Calculated properties

According to r²SCAN on r²SCAN+rVV10 geometries, intact adsorbed H2O on hydroxylated m-HfO$_{2}$(-111) surface with terminal OH, bridging OH and H$_{2}$O coverages of 2.3, 2.3 and 2.3 nm⁻² (surface coverage 0.76 nm⁻²) has a vacuum level (VL) shift due to the adsorbate, referenced to the adsorbate-free surface of -0.16 eV.